DFT results

orthorhombic PdNi$_{2}$ in Fmmm, #69 by rMS-RPBEl -> density of electronic states g(E) within roughly 0.4 eV on either side of the Fermi level 1.054 states/eV per atom, near-E$_{F}$ spin polarization -61.07 %, largest local magnetic moment (spin contribution) 0.783 μ_B
tetragonal ZnTa$_{2}$Se$_{6}$ in P4$_{2}$/mnm, #136 by GGA-PBEsol -> density of electronic states g(E) within roughly 0.4 eV on either side of the Fermi level 0.366 states/eV per atom
tetragonal Ta$_{2}$CrCo in I4/mmm, #139 by HSE06 hybrid DFT -> density of electronic states g(E) within roughly 0.4 eV on either side of the Fermi level 0.439 states/eV per atom, near-E$_{F}$ spin polarization 51.34 %, largest local magnetic moment (spin contribution) 1.741 μ_B
trigonal Zr$_{2}$Pt$_{2}$Se$_{7}$Te in P3m1, #156, +1.5% uniaxial strain along [1-100], other dimensions held by rVV10 -> density of electronic states g(E) within roughly 0.4 eV on either side of the Fermi level 0.312 states/eV per atom, energy relative to the unstrained structure 2.034 meV/atom, uniaxial tensile stress (negative in compression) 1.730 GPa
monoclinic Rh$_{4}$As$_{4}$Te$_{3}$S in Cm, #8 by r2SCAN meta-GGA -> density of electronic states g(E) within roughly 0.4 eV on either side of the Fermi level 0.121 states/eV per atom
hexagonal hafnium(III) nitride (HfN) in P6$_{3}$/mmc, #194 by rVV10 -> density of electronic states g(E) within roughly 0.4 eV on either side of the Fermi level 0.258 states/eV per atom
tetragonal Nb$_{4}$CoIr$_{3}$ in I4/mmm, #139 by HSE12s -> density of electronic states g(E) within roughly 0.4 eV on either side of the Fermi level 0.744 states/eV per atom, highest phonon frequency at q = 0 for the cell used in the calculation 265.8 cm-1, mixing enthalpy with respect to P4/mmm NbIr and P4/mmm NbCo 2.789 meV/atom
orthorhombic Ba$_{2}$SrMg in Cmmm, #65 by GGA-PBEsol -> density of electronic states g(E) within roughly 0.4 eV on either side of the Fermi level 1.297 states/eV per atom
WC-type ZrSe in P-6m2 by GGA-PBEsol -> density of electronic states g(E) within roughly 0.4 eV on either side of the Fermi level 0.201 states/eV per atom
cubic BaPbW$_{2}$O$_{6}$ in Fm-3m, #225 by r²SCAN+rVV10 -> density of electronic states g(E) within roughly 0.4 eV on either side of the Fermi level 0.366 states/eV per atom
orthorhombic TiMo$_{2}$Ga$_{9}$ in Fmmm, #69 by WC -> density of electronic states g(E) within roughly 0.4 eV on either side of the Fermi level 0.418 states/eV per atom
Pt2AgGa in P4/mmm by r2SCAN meta-GGA -> density of electronic states g(E) within roughly 0.4 eV on either side of the Fermi level 0.238 states/eV per atom